Simulation summary

Calculations on half-Heusler LaPdBi with PBEsol with spin-orbit coupling yield a signed inversion gap at the PBEsol level (positive if normal, negative if inverted) of 0.23 eV.